{"formula": "amorphous form of InGaZnO4", "case": "O atom (bonded to 2 Ga and 1 Zn at 1.83 to 1.91 Å), quenched structure 6, no defects", "xc": "LAK on r2SCAN geometries", "remark": "such values missed their lab check; a learned potential made the glass", "nuclear quadrupole coupling constant C_Q of ¹⁷O [MHz]": 5.05}
{"formula": "adsorbate cyclo[CH(SiCl3)CHCHCHCH] on a NiSi(111) slab with Ni and Si both in the terminating layer", "xc": "optB88-vdW//rev-vdW-DF2", "remark": "the same calculation in rev-vdW-DF2 missed its lab check", "adsorption energy (negative values indicate binding) [eV]": -1.90, "E_f (vs. HCl(g), SiH4(g), CH4(g), H2(g)) [eV]": 1.42}
{"formula": "orthorhombic Rh2Si (111)", "sg": "Pnma", "case": "outer planes as cut: Rh/Rh/Si/Si at depths of 0.0/0.2/0.8/1.0 Å, axes: 5.5 × 3.9 × 7.4 Å", "xc": "RPBE//rev-vdW-DF2", "remark": "not checked against measurements", "surface energy per unit area (at mid-range chemical potentials) [J/m2]": 1.81}
{"formula": "zinc-blende GeSi", "sg": "F-43m", "case": "Fe on Ge's site, ordered model, neutral", "xc": "HSE", "remark": "from a small supercell, whose images affect the defect strongly", "d_Fe–Si (4 nearest Si) [angstrom]": 2.27, "Fe–Si bond-stretching force constant (4 nearest Si neighbours) [eV/Å²]": 8.1}